orthorhombic Ga2TaSbO8 [Cmmm]
functional: r²SCAN
a: 6.420 angstrom
unit cell dimension b: 6.611 angstrom
c lattice constant: 6.118 angstrom

tetragonal Mn3Fe2Pd2Ni3 [P4mm]
functional: GGA-PBEsol
a: 2.696 angstrom
c lattice constant: 16.99 angstrom

tetragonal Mn2FeGaN [P4/mmm], substitutional vanadium on the manganese site, 1 in 12
functional: GGA-PBEsol
a: 3.722 angstrom
c lattice constant: 3.722 angstrom
mean dopant–neighbour distance over the 2 closest atoms: 1.889 angstrom
per-atom volume change ΔV/V0: 0.894 %

monoclinic LaNi6Cu6 [C2/m], substitutional gold on the nickel site (12-fold site), 1 in 12
functional: r²SCAN
a: 9.637 angstrom
unit cell dimension b: 8.454 angstrom
c lattice constant: 4.759 angstrom
mean dopant–neighbour distance over the 12 closest atoms: 2.714 angstrom
per-atom volume change ΔV/V0: 2.622 %

TiNiGe [P-62m]
functional: r²SCAN
a: 6.206 angstrom
c lattice constant: 3.696 angstrom

B20 PtAl [P213], V substituting for Pt, 1 in 16
functional: r²SCAN
a: 4.889 angstrom
mean dopant–neighbour distance over the 7 closest atoms: 2.699 angstrom
per-atom volume change ΔV/V0: 0.688 %

trigonal Pb6S2Se3Te [P3m1], substitutional bromine on the selenium site (site 1 of 3), 1 in 12
functional: r²SCAN
a: 4.373 angstrom
c lattice constant: 21.39 angstrom
mean dopant–neighbour distance over the 6 closest atoms: 3.230 angstrom
per-atom volume change ΔV/V0: 0.629 %

hexagonal ordered In0.5Ga0.5S0.5Te0.5 [P-6m2]
functional: r2SCAN+D3(BJ)
a: 3.948 angstrom
c lattice constant: 16.77 angstrom